Task: estimate the HSE06 hybrid DFT result for intact Si–O bond near the amorphous La2O3/amorphous SiO2 interface (2.7 Å into the amorphous SiO2 from interface 1, total charge 0, reaction: Si-O + H2O → Si-OH + H-O) (remark: one path at one site in one model; more than one step, with one saddle converged; not checked against measurements).
Answer: energy of the transition state relative to the neutral site alone and H2O in the gas 1.02 eV

Task: estimate the r2SCAN meta-GGA result for a regular Si-N bond near the interface of Si3N4 on Si(001) (0.5 Å into the Si from interface 1, total charge 0, reaction: Si-N + H2O → Si-OH + H-N) (remark: one path at one site in one model; not checked against measurements).
Answer: energy of the transition state relative to the neutral site alone and H2O in the gas 0.68 eV and energy of the final state relative to the neutral site alone and H2O in the gas 0.05 eV

Q: What does r2SCAN+rVV10 give for a regular Al-O bond near the interface of Al2O3 on As-terminated In0.5Ga0.5As(001) (1.0 Å into the amorphous Al2O3 from interface 1, the upper As-terminated (001) face of In0.5Ga0.5As against Al2O3, total charge 0, reaction: Al-O + H2O → Al-OH + H-O) (remark: one path at one site in one model; the bonds that change differ from those named; not checked against measurements)?
A: The energy of the transition state relative to the neutral site alone and H2O in the gas is 1.09 eV and the energy of the final state relative to the neutral site alone and H2O in the gas is -1.62 eV.

Q: What does HSE06 hybrid DFT give for intact In–O bond near the amorphous HfO2/amorphous InGaZn4O7 interface (0.7 Å into the amorphous InGaZn4O7 from interface 2, total charge 0, reaction: among the atoms of In-O + H2O, a step that breaks Zn-O, O-Hf, Hf-O, Hf-O and O-H and forms In-O, Zn-O, Hf-O and O-H) (remark: one path at one site in one model; a more direct path may be much lower; not checked against measurements)?
A: The energy of the transition state relative to the neutral site alone and H2O in the gas is 0.36 eV.

Q: What does HSE06 hybrid DFT give for a near-interface V_O at the 4H-SiC(11-20)/SiO2 interface (0.0 Å into the amorphous SiO2 from interface 1, total charge 0, reaction: Si-Si + H2O → Si-OH + H-Si) (remark: one path at one site in one model; an end point may not be fully relaxed; may include a change elsewhere in the stack; not checked against measurements)?
A: The energy of the transition state relative to the neutral site alone and H2O in the gas is 1.74 eV and the energy of the final state relative to the neutral site alone and H2O in the gas is 0.18 eV.

Task: estimate the HSE06 hybrid DFT result for a regular Si-O bond near the interface of orthorhombic Hf0.5Zr0.5O2(100) on amorphous SiO2 (0.6 Å into the amorphous SiO2 from interface 1, total charge 0, reaction: among the atoms of Si-O + H2O, a step that breaks Hf-O, Hf-O and O-H and forms Hf-O and O-H) (remark: one path at one site in one model; a more direct path may be much lower; not checked against measurements).
Answer: energy of the transition state relative to the neutral site alone and H2O in the gas 1.00 eV

Task: estimate the r2SCAN meta-GGA result for a regular Al-O bond near the interface of Al2O3 on Al0.25Ga0.75N(0001) (1.6 Å into the amorphous Al2O3 from interface 1, the Ga face, (0001), of Al0.25Ga0.75N against Al2O3, total charge 0, reaction: among the atoms of Al-O + H2O, a step that breaks Ga-O, O-Al, O-Al, Al-O and O-H and forms Ga-O, Al-O, O-H, O-Al, Al-O, Al-O and Al-O) (remark: one path at one site in one model; a more direct path may be much lower; more than one step, with one saddle converged; not checked against measurements).
Answer: energy of the transition state relative to the neutral site alone and H2O in the gas 1.99 eV